Calculated properties

Within G0W0@ωB97X-D3(BJ)//ωB97X-D3(BJ), gaseous ZnCl2(SMe2) (name: dichloro(dimethyl sulfide)zinc) is found to have a binding energy of occupied level 1 counted down from the HOMO, degenerate levels counted once of 10.2 eV.
Within G0W0@ωB97X-D3(BJ)//ωB97X-D3(BJ), gaseous TiCl3(NMe2) (name: trichloro(dimethylamido)titanium) (remark: not checked against measurements) is found to have a binding energy of occupied level 1 counted down from the HOMO, degenerate levels counted once of 9.8 eV, a binding energy of occupied level 2 counted down from the HOMO, degenerate levels counted once of 11.3 eV, a binding energy of occupied level 3 counted down from the HOMO, degenerate levels counted once of 11.7 eV, a binding energy of occupied level 4 counted down from the HOMO, degenerate levels counted once of 12.2 eV, a binding energy of occupied level 5 counted down from the HOMO, degenerate levels counted once of 12.4 eV and a binding energy of occupied level 6 counted down from the HOMO, degenerate levels counted once of 12.7 eV.
Within G0W0@ωB97X-D3(BJ)//ωB97X-D3(BJ), gaseous MnCp2 (name: bis(cyclopentadienyl)manganese) (remark: not checked against measurements; a ground state's spin is unsure) is found to have a binding energy of occupied level 1 counted down from the HOMO, degenerate levels counted once of 6.5 eV, a binding energy of occupied level 2 counted down from the HOMO, degenerate levels counted once of 6.9 eV, a binding energy of occupied level 3 counted down from the HOMO, degenerate levels counted once of 7.2 eV, a binding energy of occupied level 4 counted down from the HOMO, degenerate levels counted once of 7.5 eV, a binding energy of occupied level 5 counted down from the HOMO, degenerate levels counted once of 8.9 eV and a binding energy of occupied level 6 counted down from the HOMO, degenerate levels counted once of 9.2 eV.
Within G0W0@ωB97X-D3(BJ)//ωB97X-D3(BJ), gaseous RuF2Cl2 (name: dichlorodifluororuthenium) (remark: not checked against measurements; a ground state's spin is unsure) is found to have a binding energy of occupied level 1 counted down from the HOMO, degenerate levels counted once of 10.5 eV, a binding energy of occupied level 2 counted down from the HOMO, degenerate levels counted once of 11.1 eV, a binding energy of occupied level 3 counted down from the HOMO, degenerate levels counted once of 11.1 eV, a binding energy of occupied level 4 counted down from the HOMO, degenerate levels counted once of 11.4 eV, a binding energy of occupied level 5 counted down from the HOMO, degenerate levels counted once of 12.2 eV and a binding energy of occupied level 6 counted down from the HOMO, degenerate levels counted once of 12.3 eV.
gaseous PMe2(SMe) (name: (methanethiolato)dimethylphosphine) was studied in G0W0@ωB97X-D3(BJ)//ωB97X-D3(BJ), where its binding energy of occupied level 1 counted down from the HOMO, degenerate levels counted once equals 8.7 eV, its binding energy of occupied level 2 counted down from the HOMO, degenerate levels counted once equals 9.1 eV, its binding energy of occupied level 3 counted down from the HOMO, degenerate levels counted once equals 11.3 eV, its binding energy of occupied level 4 counted down from the HOMO, degenerate levels counted once equals 12.1 eV, its binding energy of occupied level 5 counted down from the HOMO, degenerate levels counted once equals 12.5 eV and its binding energy of occupied level 6 counted down from the HOMO, degenerate levels counted once equals 14.2 eV.
Within G0W0@ωB97X-D3(BJ)//ωB97X-D3(BJ), gaseous TeF6 (name: tellurium hexafluoride) is found to have a binding energy of occupied level 1 counted down from the HOMO, degenerate levels counted once of 16.2 eV.
gaseous Y(NCO)3 (name: tris(isocyanato)yttrium) was studied in G0W0@ωB97X-D3(BJ)//ωB97X-D3(BJ) (remark: not checked against measurements), where its binding energy of occupied level 1 counted down from the HOMO, degenerate levels counted once equals 11.0 eV, its binding energy of occupied level 2 counted down from the HOMO, degenerate levels counted once equals 11.2 eV, its binding energy of occupied level 3 counted down from the HOMO, degenerate levels counted once equals 15.4 eV, its binding energy of occupied level 4 counted down from the HOMO, degenerate levels counted once equals 15.7 eV, its binding energy of occupied level 5 counted down from the HOMO, degenerate levels counted once equals 16.1 eV and its binding energy of occupied level 6 counted down from the HOMO, degenerate levels counted once equals 17.5 eV.
Within G0W0@ωB97X-D3(BJ)//ωB97X-D3(BJ), gaseous SnH3(SMe) (name: trihydrido(methanethiolato)tin) is found to have a binding energy of occupied level 1 counted down from the HOMO, degenerate levels counted once of 9.1 eV.